- orthorhombic TaZrSc₆ (space group Pmm2): MACE-MPA-0 (machine-learned potential) Hill shear modulus 45.67 GPa, Young's modulus (Voigt–Reuss–Hill average) 111.5 GPa, Poisson's ratio from the Hill-averaged bulk and shear moduli 0.221, polycrystalline longitudinal elastic wave velocity vl 5.044 km/s, S-wave velocity of the polycrystalline material 3.020 km/s, Debye temperature from elastic wave velocities 352.6 K
- orthorhombic Pd₂RhY₂LaGe₃ (space group Amm2): MACE-MPA-0 (machine-learned potential) Hill shear modulus 35.13 GPa, Young's modulus (Voigt–Reuss–Hill average) 92.89 GPa, Poisson's ratio from the Hill-averaged bulk and shear moduli 0.322, polycrystalline longitudinal elastic wave velocity vl 4.184 km/s, S-wave velocity of the polycrystalline material 2.143 km/s, Debye temperature from elastic wave velocities 261.1 K
- cubic PtCo₄Fe (space group F4̄3m): MACE-MPA-0 (machine-learned potential) Hill shear modulus 99.37 GPa, Young's modulus (Voigt–Reuss–Hill average) 260.1 GPa, single-crystal elastic constant C11 340.3 GPa, single-crystal elastic constant C12 169.4 GPa, single-crystal elastic constant C44 109.9 GPa, Poisson's ratio from the Hill-averaged bulk and shear moduli 0.308
- rhombohedral Hg₃BeS₂Se₂ (space group R3m): PET-OMAD-S (machine-learned potential) Hill shear modulus 13.31 GPa, Young's modulus (Voigt–Reuss–Hill average) 37.02 GPa, single-crystal elastic constant C11 65.24 GPa, single-crystal elastic constant C12 45.77 GPa, single-crystal elastic constant C13 45.66 GPa, single-crystal elastic constant C33 122.0 GPa
- trigonal LiRbGeF₆ (space group P312): PBEsol Hill shear modulus 14.08 GPa, Young's modulus (Voigt–Reuss–Hill average) 36.49 GPa, single-crystal elastic constant C11 51.40 GPa, single-crystal elastic constant C12 21.44 GPa, single-crystal elastic constant C13 18.72 GPa
- rhombohedral NiGeO₃ (space group R3̄), R3̄ chemical order, 62% hetero-pairs: PET-OMat-S (machine-learned potential) (remark: not the ground state) Hill shear modulus 54.94 GPa, Young's modulus (Voigt–Reuss–Hill average) 147.8 GPa, single-crystal elastic constant C11 260.1 GPa, single-crystal elastic constant C12 153.6 GPa, single-crystal elastic constant C13 93.08 GPa, single-crystal elastic constant C33 243.8 GPa
- rhombohedral V₂HfC₂ (space group R3̄m): MACE-MPA-0 (machine-learned potential) Hill shear modulus 100.9 GPa, Young's modulus (Voigt–Reuss–Hill average) 261.4 GPa, single-crystal elastic constant C11 380.4 GPa, single-crystal elastic constant C12 97.03 GPa, single-crystal elastic constant C13 141.3 GPa, single-crystal elastic constant C33 396.3 GPa
- TlPb2F5 (space group I4/mmm): rev-vdW-DF2 Hill shear modulus 13.77 GPa, Young's modulus (Voigt–Reuss–Hill average) 35.95 GPa, single-crystal elastic constant C11 93.93 GPa, single-crystal elastic constant C12 38.90 GPa, single-crystal elastic constant C13 7.58 GPa